oxygen at the asymmetric Σ9 (111)/(-1-15)[1-10] tilt boundary in face-centered cubic copper (one solute atom per 1.00 nm²) was studied in r2SCAN (remark: not checked against measurements), where its E_seg^FS of an interstitial solute from bulk Cu, solute kept at its as-cleaved position (negative = bound) equals -2.06 eV.